Calculated properties

crystal  system  functional  remark  ⟨d⟩ of the stretching bonds [Å]
pristine Ru(0001)  band of the C-O stretch of CO bonded to W (the higher in wavenumber of 2 such; one mode per cell) at the reacting site before the step W(CO)5* → W(CO)4* + CO* (earlier: W(CO)6 dissociates at its bond to CO), A_cell = 1.0 nm²  rev-vdW-DF2  -  1.152
α-cristobalite SiO2(101) with 4.9 single silanols per nm²  band of the Mo-C stretch of CH3 bonded to Mo (one mode per cell) at the reacting site after the step O-MoCl4* + AlMe3 → O-MoMeCl3* + AlMe2Cl (earlier: MoCl5 binds at O-H and loses Cl as HCl), 1.6 nm² cell  PBEsol  the product may have lower forms  2.086